{"compound": "Ag₂CuSn", "space_group": "Pmm2, orthorhombic", "method": "DFT-r2SCAN", "density of states within about 0.4 eV of the Fermi level [states/eV per atom]": 0.261}